Calculated properties

Task: estimate the hybrid DFT (HSE06) result for an Al vacancy near the interface of SiO2 on polar Al0.25Ga0.75N surfaces (5.9 Å into the Al0.25Ga0.75N from interface 1, the metal face, (0001), of Al0.25Ga0.75N against SiO2, at a site bonded to 4 N, Fermi level at the VBM of Al0.25Ga0.75N, against fcc Al) (remark: one site in one model; a hybrid's energy for a metal is a doubtful reference; not checked against measurements).
Answer: formation energy, charge state -1 10.40 eV

Task: estimate the hybrid DFT (HSE06) result for F on O's site in amorphous Ga-Zn oxide (Ga:Zn = 5:1) (at an O site originally bonded to Ga at 1.82 Å, Ga at 1.84 Å, Ga at 1.95 Å, Fermi level at the conduction band minimum, against ½F2 and ½O2) (remark: a learned potential made the glass; not checked against measurements; one site in one model; may include the glass's own relaxation; includes a lasting rearrangement of the glass).
Answer: formation energy of the defect in the +1 charge state -0.32 eV

Task: estimate the HISS result for a Ga vacancy near the interface of SiO2 on GaN(1-100) (3.4 Å into the GaN from interface 2, at a site bonded to 4 N, Fermi level at the VBM of GaN, against α-Ga) (remark: one site in one model; the defect moves or rebonds away from this site; a hybrid's energy for a metal is a doubtful reference; not checked against measurements).
Answer: formation energy, charge state +3 4.80 eV and formation energy, charge state +2 6.19 eV

Task: estimate the HISS result for the Ga vacancy (V_Ga) near the Al2O3/Ga-terminated GaAs(001) interface (3.2 Å into the GaAs from interface 1, the upper cation-terminated (001) face of GaAs against Al2O3, at a site bonded to 4 As, Fermi level at the VBM of GaAs, against α-Ga) (remark: one site in one model; not converged with the cell's size; a hybrid's energy for a metal is a doubtful reference; not checked against measurements).
Answer: formation energy, charge state -2 5.29 eV and formation energy, charge state -3 6.25 eV